Computed values

According to r²SCAN+rVV10, the reaction MoO2Cl2 → MoO2Cl* + Cl* at a full inhibitor layer of butylphosphonic acid (bound by BuPO3H2 → PC4H10O3* + ½ H2; 4.8 per nm²), less one molecule per cell, on bare Pt(111) (1.67 nm² cell) (remark: an unconfirmed saddle; the reference layer relaxed to a lower form) has a reacting Mo-Cl distance at the transition state of 3.10 Å and a reacting Cl-Pt distance at the transition state of 2.53 Å.
According to r²SCAN+rVV10, the reaction MoO2Cl2 → MoO2Cl* + Cl* at a full inhibitor layer of aniline (bound by aniline → C6H6N* + ½ H2; 3.7 per nm²) on Cu(110) (clean surface) (1.08 nm² supercell) (remark: an inhibitor lifts off the surface, over an unknown barrier; includes a rearrangement of the surface; the inhibitors move aside, over an unknown barrier) has a reacting Mo-Cl distance at the transition state of 3.19 Å, a reacting Mo-Cu distance at the transition state of 3.24 Å and a reacting Cl-Cu distance at the transition state of 2.17 Å.